Computed values

Within rev-vdW-DF2, a (110)-oriented film of TaNbVW (approximately 11 Å thick, with Hf on the outermost Nb sites) is found to have a vacuum work function of 4.7 eV.